{"formula": "ordered CrSeI0.5Br0.5", "sg": "Pmm2", "xc": "r2SCAN+rVV10", "ΔHf [eV atom⁻¹]": -0.84}
{"formula": "CuAl2AsSe2", "sg": "I-4m2", "case": "(001) surface, top layer a half layer of Cu, then Se", "xc": "r²SCAN", "calculated surface band gap [eV]": 1.15}
{"formula": "L12 YIn3", "case": "(110) surface, top layer a half layer of In, then YIn", "xc": "r²SCAN", "work function Φ [eV]": 3.94}
{"formula": "ordered Mg0.5Hg0.5S", "sg": "P-4m2", "case": "(112) surface, top layer MgHgS2, then MgHgS2", "xc": "r²SCAN", "azimuthally averaged tensile surface stress [N/m]": 0.1}